Calculated properties

## Hf(MeCp)2(CH3) adsorbed on Si-terminated HfSi(210) (axes b < c < a)
rev-vdW-DF2 results
minimum bond length from adsorbed-species hafnium to surface silicon: 2.68 angstrom
nearest-neighbour distance from adsorbate Hf to surface Hf: 3.29 angstrom
minimum bond length from adsorbed-species carbon to surface hafnium: 2.45 angstrom
minimum bond length from adsorbed-species hydrogen to surface hafnium: 2.17 angstrom
longest intra-adsorbate Hf-C bond length: 2.83 angstrom
longest carbon-carbon bond length in the adsorbate: 1.50 angstrom